Simulation summary

Ge (space group No. 227), interstitial sodium atom at an extrinsic-type stacking fault lying in the (111) plane, charge +1, relative to its lowest site in the bulk | r2SCAN (VASP) (remark: not checked against measurements) | E_site at d = 0.4 Å from the fault center (next to 4 Ge): -0.034 eV | E_site at d = 3.3 Å from the fault center (next to 6 Ge): -0.542 eV | E_site at d = 6.2 Å from the fault center (next to 4 Ge): -0.021 eV | E_site at d = 10.3 Å from the fault center (next to 4 Ge): 0.001 eV
amorphous form of InGaZnO₄, Zn atom (bonded to 4 O; 3.21 Å from the defect) at interstitial H (charge -1; as a hydroxyl; nearest metals Zn at 2.4 Å, Ga at 2.6 Å, In at 2.6 Å, In at 2.9 Å and Zn at 3.2 Å) | LAK on r2SCAN geometries (remark: such values missed their lab check; a learned potential made the glass; it may ionize in a larger cell; metals trap two of the electrons, and in HSE06 such forms are almost never as stable as charge +1; includes a lasting rearrangement of the glass) | C_Q(⁶⁷Zn): 15.1 MHz
w-AlN, magnesium–vacancy defect pair (MgAl–VN), charge +2 | r2SCAN meta-GGA | N Bader charge averaged over 3 atoms located 2.4 Å from the center of the defect: -2.36 e | Al Bader charge averaged over 2 atoms located 2.9 Å from the center of the defect: 2.31 e | net atomic charge from Bader analysis for one N atom 2.9 Å from the center of the defect: -2.40 e | net atomic charge from Bader analysis for one Al atom 3.1 Å from the center of the defect: 2.37 e | Al Bader charge averaged over 2 atoms located 3.2 Å from the center of the defect: 2.40 e | N Bader charge averaged over 2 atoms located 3.3 Å from the center of the defect: -2.40 e
the gas-phase dissociative electron attachment e⁻ + SiOCl2 → SiCl2 + O⁻ | CCSD(T)//ωB97X-D3(BJ) (remark: not checked against measurements) | 0 K thermochemical threshold energy: 4.07 eV
amorphous In-Ga oxide (In:Ga = 1:2), Ga atom (bonded to 5 O; 3.95 Å from the defect) at an O vacancy (charge 0; the missing O was bonded to 2 In and 2 Ga; nearest metals Ga at 1.5 Å, In at 1.9 Å, In at 2.3 Å, Ga at 2.5 Å and Ga at 3.4 Å) | HSE06 on r2SCAN geometries (remark: such values missed their lab check; a learned potential made the glass) | C_Q(⁷¹Ga): 14.6 MHz
O₃ on OH-terminated hexagonal La₂O₃(0001) with 10.0 OH per square nanometre, coverage 0.83 per nm², intact | r2SCAN+rVV10 (remark: one of several forms of this termination; the surface is metastable, as it has a lower form) | min. d(O–La), adsorbate O to surface La: 2.69 Å | shortest H···O hydrogen-bond distance (surface O-H donor): 2.12 Å | largest change in O-O bond length on adsorption: 0.114 Å
monoclinic HfO₂, arsenic substitutional on oxygen (AsO), charge -1, on the O site with 3 Hf at 2.04 to 2.14 Å, atom: As with 5 Hf at 2.43 to 3.07 Å and 8 O at 2.73 to 3.07 Å, part of the defect | r2SCAN ΔSCF (remark: such values missed their lab check) | As 3d core-level shift with respect to As_Hf in the +1 charge state: -6.65 eV | initial-state term of ΔEB(As 3d) (reference: As on the Hf site, defect charge +1): -6.51 eV | As 3d XPS shift due to final-state effects (referenced to arsenic substituting for hafnium in the +1 charge state): -0.14 eV
a-SiO₂ surface at a coverage of 4.1 OH/nm², band of the Si-O stretch of OH bonded to Si (mixed with the motion of the slab's own bonds; 4 modes per cell) at the reacting site before the step O-H* + SiMe2(NMe2)2 → O-SiMe(NMe2)2* + CH4, 1.5 nm² cell | DFT (PBEsol) (remark: not checked against measurements; one small patch, and a learned potential made the glass; rough, from few k-points) | absolute IR intensity A per cell (E ∥ surface, both directions summed): 580 km/mol